Compound  Symmetry  Functional  Remark  Result
InAl3AsBi3  Cm  PET-OMat-S (machine-learned potential)  -  polycrystalline shear modulus in the Voigt-Reuss-Hill approximation 21.43 GPa; VRH-averaged elastic modulus E 54.98 GPa; Poisson's ratio ν_H in the Hill approximation 0.282; longitudinal wave speed c_L in a polycrystal 3.496 km/s; shear sound speed (polycrystalline) 1.925 km/s; elastic-constant Debye temperature T_D 200.8 K
KLaSn2O6  Pmm2  DFT (r2SCAN)  -  polycrystalline shear modulus in the Voigt-Reuss-Hill approximation 95.09 GPa; VRH-averaged elastic modulus E 240.0 GPa; Poisson's ratio ν_H in the Hill approximation 0.262; longitudinal wave speed c_L in a polycrystal 6.814 km/s; shear sound speed (polycrystalline) 3.870 km/s
zinc mercury sulfide Zn5HgS6  P3m1  PET-OMat-S (machine-learned potential)  -  polycrystalline shear modulus in the Voigt-Reuss-Hill approximation 30.78 GPa; VRH-averaged elastic modulus E 79.74 GPa; C11 102.7 GPa; C12 45.85 GPa; C13 39.61 GPa; C33 130.6 GPa
AsSbSe3  R3m  PBE+D3(BJ)  -  polycrystalline shear modulus in the Voigt-Reuss-Hill approximation 28.63 GPa; VRH-averaged elastic modulus E 70.37 GPa; C11 104.2 GPa; C12 26.87 GPa; C13 25.84 GPa
ruthenium nickel silicide Ru3NiSi8  Pmmm  MACE-MPA-0 (machine-learned potential)  doubtful: it relaxed to a cell whose proportions differ from the given one's by over 8%  polycrystalline shear modulus in the Voigt-Reuss-Hill approximation 40.81 GPa; VRH-averaged elastic modulus E 113.3 GPa
In3PAs2  P3m1  GFN1-xTB (tight binding)  -  polycrystalline shear modulus in the Voigt-Reuss-Hill approximation 16.71 GPa; VRH-averaged elastic modulus E 45.69 GPa; C11 83.39 GPa; C12 46.12 GPa; C13 41.81 GPa; C33 90.56 GPa
Sn6SSe3Te2  Pm  PET-OMAD-S (machine-learned potential)  -  polycrystalline shear modulus in the Voigt-Reuss-Hill approximation 22.70 GPa; VRH-averaged elastic modulus E 58.47 GPa; Poisson's ratio ν_H in the Hill approximation 0.288; longitudinal wave speed c_L in a polycrystal 3.489 km/s; shear sound speed (polycrystalline) 1.904 km/s; elastic-constant Debye temperature T_D 209.9 K
Na2ZnTaO4  P-6m2  SevenNet-l3i5 (machine-learned potential)  -  polycrystalline shear modulus in the Voigt-Reuss-Hill approximation 15.04 GPa; VRH-averaged elastic modulus E 41.80 GPa; C11 138.7 GPa; C12 126.6 GPa; C13 29.45 GPa; C33 52.55 GPa
Sr3HfTi2O9  P-3m1  MACE-MPA-0 (machine-learned potential)  -  polycrystalline shear modulus in the Voigt-Reuss-Hill approximation 100.7 GPa; VRH-averaged elastic modulus E 251.6 GPa; C11 303.2 GPa; C12 102.1 GPa; C13 103.2 GPa; C33 281.7 GPa
SiSn  P3m1  PET-MAD-S 1.6 (machine-learned potential)  -  polycrystalline shear modulus in the Voigt-Reuss-Hill approximation 31.70 GPa; VRH-averaged elastic modulus E 80.50 GPa; C11 104.0 GPa; C12 42.34 GPa; C13 26.64 GPa; C33 124.9 GPa
wurtzite cadmium monoxide  -  DFT (LDA)  -  polycrystalline shear modulus in the Voigt-Reuss-Hill approximation 14.71 GPa; VRH-averaged elastic modulus E 42.17 GPa; C11 157.1 GPa; C12 124.5 GPa; C13 104.8 GPa; C33 95.46 GPa
TiMoCN  P3m1  PET-MAD-S 1.6 (machine-learned potential)  -  polycrystalline shear modulus in the Voigt-Reuss-Hill approximation 150.9 GPa; VRH-averaged elastic modulus E 380.9 GPa; C11 490.7 GPa; C12 178.7 GPa; C13 134.2 GPa; C33 529.1 GPa
Cs2NaBiF6  Fm-3m  CHGNet 0.3.0 (machine-learned potential)  -  polycrystalline shear modulus in the Voigt-Reuss-Hill approximation 10.85 GPa; VRH-averaged elastic modulus E 28.33 GPa; C11 37.30 GPa; C12 17.80 GPa; C44 11.65 GPa; Poisson's ratio ν_H in the Hill approximation 0.306
PbSi2N4  I-42d  GFN1-xTB (tight binding)  -  polycrystalline shear modulus in the Voigt-Reuss-Hill approximation 64.64 GPa; VRH-averaged elastic modulus E 167.3 GPa; C11 201.0 GPa; C12 101.1 GPa; C13 104.2 GPa
HfZrAs2P2  Pm  PET-MAD-S 1.6 (machine-learned potential)  -  polycrystalline shear modulus in the Voigt-Reuss-Hill approximation 72.59 GPa; VRH-averaged elastic modulus E 179.7 GPa
InB7P5As3  Cm  PET-OMAD-S (machine-learned potential)  -  polycrystalline shear modulus in the Voigt-Reuss-Hill approximation 91.80 GPa; VRH-averaged elastic modulus E 222.6 GPa; Poisson's ratio ν_H in the Hill approximation 0.212; Vickers hardness (empirical model) 13.86 GPa; longitudinal wave speed c_L in a polycrystal 7.642 km/s; shear sound speed (polycrystalline) 4.619 km/s